{"formula": "D019 Co3W(0001) surface", "xc": "r2SCAN", "r2SCAN-calculated energy of nondissociative adsorption of NH3 [eV]": -1.09}
{"formula": "VAl31Te18S30(010) surface", "sg": "#1", "xc": "r2SCAN", "r2SCAN-calculated energy of nondissociative adsorption of NH3 [eV]": -1.92}
{"formula": "Nd5CSe4(10-1) surface", "sg": "#12", "xc": "r2SCAN", "r2SCAN-calculated energy of nondissociative adsorption of NH3 [eV]": -0.88}
{"formula": "Ca3AgSi3", "sg": "C2/m", "case": "(20-1) surface", "xc": "r2SCAN", "r2SCAN-calculated energy of nondissociative adsorption of NH3 [eV]": -0.86}
{"formula": "Ga6Cu6Ti(010) surface", "sg": "#71", "xc": "r2SCAN", "r2SCAN-calculated energy of nondissociative adsorption of NH3 [eV]": -1.08}
{"formula": "GaCa4Ge(101) surface", "sg": "#123", "xc": "r2SCAN", "r2SCAN-calculated energy of nondissociative adsorption of NH3 [eV]": -0.78}
{"formula": "ScMg17Ge9", "sg": "I-4m2", "case": "(301) surface", "xc": "r2SCAN", "r2SCAN-calculated energy of nondissociative adsorption of NH3 [eV]": -1.21}
{"formula": "Ca2YAu3", "sg": "Cmmm", "case": "(010) surface", "xc": "r2SCAN", "r2SCAN-calculated energy of nondissociative adsorption of NH3 [eV]": -0.75}